Task: estimate the r2SCAN ΔSCF result for a Mo atom (bonded to 1 O at 2.13 Å, 1 B at 2.17 Å and 8 Mo at 2.46 to 3.01 Å; bonded to the added B; 0.3 Å into the electrode from the electrode's outer plane) at interstitial B (1.2 Å outside the electrode's outer plane) in a stack of Mo(110)/a-Al₂O₃/Mo(110) (+6.2 O/nm²) (remark: atoms' shifts narrowly missed their lab check; one small model of the interface; the stack has a lower, rebuilt form; includes a wider rearrangement of the stack; atoms move off their sites).
Answer: E_B(Mo 3d, with defect) − E_B(Mo 3d, same atom without defect) -0.58 eV